First-principles data

When Bi substituting for Te (site 2 of 2) in Ag2ZnSnSTe3 (Cm) (1 in 12) is calculated with DFT-PBEsol (remark: doubtful), the substitution energy is 0.86 eV.
We ran DFT-r2SCAN on the (010) surface plane of RhIrW (P21/m) (slab thickness = 6.5 Å) and found that its work function is 5.01 eV.
We ran HSE06+D3 on Bi3SbS2Se2Te2 (Pm) and found that its volume is 29.8 Å³ per atom.
When magnesium orthogermanate (Mg2GeO4) (R-3) is calculated with PBEsol+D3(BJ) (remark: doubtful), the hole mass (harmonic mean over directions) is 3.528 m_e.
We ran DFT-PBEsol on Bi4Y3Ca (P2/c) (remark: without LO-TO splitting) and found that its highest zone-center phonon is 178 cm⁻¹.
We ran GFN1-xTB (tight binding) on Ti4N3 (I4/mmm) and found that its shear modulus (Hill average) is 71.16 GPa, its Young's modulus (Hill average) is 192.1 GPa, its elastic constant C11 is 294.1 GPa, its elastic constant C12 is 174.6 GPa, its elastic constant C13 is 182.3 GPa and its elastic constant C33 is 251.7 GPa.
We ran DFT-PBEsol on the (001) surface of V11Fe (Immm) (18.6 Å film) and found that its surface energy is 2.86 J/m².
We ran DFT-HSE06 on HgCd5S4Te2 (P1) and found that its computed widest gap near the Fermi level is 0.801 eV and its computed gap between filled and empty levels is 0.801 eV.
We ran DFT-PBEsol on Ga19ZnMn4 (Cm) and found that its density of states within about 0.4 eV of the Fermi level is 0.623 states/eV per atom, its spin polarisation near the Fermi level is -15.83 % and its largest spin moment on one atom is 1.552 μB.
We ran DFT-r2SCAN on an As-on-Ge substitution (As_Ge) in AlTa4Ge (I422) (sublattice concentration 1/4) and found that its substitution energy is -0.08 eV.
When CdI2-type zirconium(IV) telluride is calculated with DFT-HSE06, the density of states within about 0.4 eV of the Fermi level is 0.172 states/eV per atom.
When the (10-11) surface plane of Ag6Pt7 (R-3m) (slab thickness = 13.5 Å) is calculated with DFT-HSE06, the density of states within about 0.2 eV of the Fermi level is 0.393 states/eV per atom.
We ran HSE12s on Hf3TaS2Te5Se (Pm) and found that its computed band gap is 0.00 eV.
When BiTiSe2 (P-6m2) is calculated with DFT-r2SCAN, the lattice constant a is 3.554 Å and the lattice constant c is 9.006 Å.
When a sheet of OsKOCl4 (C2/m) (1-layer) is calculated with DFT-r2SCAN (remark: doubtful), the density of states within about 0.2 eV of the Fermi level is 0.599 states/eV per atom, the spin polarisation near the Fermi level is -60.94 % and the largest spin moment on one atom is 0.219 μB.
We ran MS-PBEl on an I-on-Te substitution (I_Te) (site 1 of 2) in Sn5Te6 (C2/m) (sublattice concentration 1/18) (remark: doubtful: it includes the strain energy of another functional's geometry) and found that its substitution energy is -0.31 eV.